Task: estimate the r2SCAN meta-GGA result for an O atom (neighbours Zn at 1.83 Å (which has 3 O), Zn at 1.94 Å (4 O), In at 2.03 Å (5 O)) in amorphous InGaZnO4 of low density (4.75 g/cm³) (defect-free, quenched sample 2) (remark: not checked against measurements; a learned potential made the glass).
Answer: O 1s binding energy shift without final-state effects, relative to the O average in the defect-free film -0.62 eV